First-principles data

MoN (space group Pnma), interstitial C, another low site, C takes a site of N and pushes that atom out, C next to 1 N, host N displaced off the lattice sites, 0.52 Å from the nearest ideal N site by r2SCAN meta-GGA → minimum C-N distance 1.32 Å